Calculated properties

With r2SCAN+rVV10, we obtain for Cu3Al(001) [Pmmn]/Ga2AsP(100) [P-4m2] [zincblende (110)] a shortest distance across the interface of 2.23 Å and an interfacial dipole shift of 0.20 eV. Calculations on a film of Pt2Si on AlN(0001) with DFT-r2SCAN yield an interface energy of 1.98 J/m^2. Calculations on a film of CaSi on Si(110), with segregated B with DFT-r2SCAN yield an interface energy of 0.61 J/m^2. Calculations on the interface of Ga0.375Al0.625N with GaN grown on GaN(10−10) with HSE06+SOC yield a band offset CBM(second layer) − CBM(first layer) of -0.621 eV, a calculated bandgap of the first layer of 4.294 eV and a calculated bandgap of the second layer of 3.222 eV. With r2SCAN with hybrid band edges, we obtain for Si0.4Hf0.6O2/4H-SiC (remark: a learned potential made the glass) a valence band offset (hole barrier) of 2.457 eV. With r2SCAN+rVV10 with HSE06 band edges, we obtain for Cu2SnTe3(010) [Imm2] deposited on PrSF(001) [P4/nmm] (remark: this method failed a lab check: a barrier's change between two metals on one substrate; 4f levels left out) a Schottky barrier to the conduction band of 0.02 eV and a Schottky barrier to the valence band of 2.06 eV. Calculations on the interface of Sr0.5Pb0.5Hf0.25Ti0.75O3 with KTaO3 grown on KTaO3(001) with a dielectric-dependent hybrid+SOC yield a band offset VBM(first layer) − VBM(second layer) of 1.076 eV, a calculated bandgap of the first layer of 2.669 eV and a calculated bandgap of the second layer of 3.775 eV. Calculations on Cmce Ga(001) on Pnma La2TiO5(001) with r2SCAN+rVV10 yield a shortest distance across the interface of 1.93 Å and an interfacial dipole shift of 2.08 eV. Calculations on the interface between crystalline Au3W and ZrO2, with 2 interfacial O atoms per nm² with DFT-r2SCAN (remark: a learned potential made the glass) yield a separated-electrode WF of 5.525 eV and an ideal work of separation with unrelaxed surfaces of 2.298 J/m^2. With DFT-r2SCAN, we obtain for Sn substituting for Si at the TiSi(111)/Si(001) interface (incorporated dose: 0.56x10^14 at/cm2) (remark: an idealized interface; this method failed its lab check) an E_seg (from bulk Si) of -0.51 eV, an E_seg (relative to bulk TiSi) of -1.81 eV and a ΔφBn, doped minus clean interface of -0.01 eV. Calculations on I4/mmm Ba3In2O6(001) on P4mm PbTiO3(210) with r2SCAN+rVV10 with HSE06 band edges yield a band offset VBM(film) − VBM(substrate) of -0.53 eV and a band offset CBM(film) − CBM(substrate) of -1.28 eV. With r2SCAN+rVV10, we obtain for V(110) on YF3(111) (β-YF3 structure) (remark: this method failed a lab check: a work of adhesion's change between two substrates) an ideal work of separation (W_sep) of 1.12 J/m^2, a metal–substrate work of adhesion Wa (not exceeding 2σ_metal) of 1.12 J/m^2 and a contact angle θ of 128 deg. Calculations on Ga0.6Sc0.4O1.5/GaN with dielectric-dependent PBE0 (remark: a learned potential made the glass) yield a calculated Eg (insulator) of 5.351 eV. With DFT-r2SCAN, we obtain for ZrRh3 on AlGaN2(0001) an interface energy of 0.91 J/m^2. With r2SCAN+rVV10 with HSE06 band edges, we obtain for TaAs2(100) [C2/m] deposited on GdAlO3(100) [Pnma] (remark: this method failed a lab check: a barrier's change between two metals on one substrate; 4f levels left out) a Schottky barrier to the conduction band of 2.69 eV and a Schottky barrier to the valence band of 4.15 eV. Calculations on Hf0.8Al0.2O1.9/1L MoTe2 with DFT-r2SCAN (remark: a learned potential made the glass; this method failed its lab check) yield a density of the dielectric of 7.823 g cm⁻³ and an electronic dielectric constant of the gate insulator of 3.777.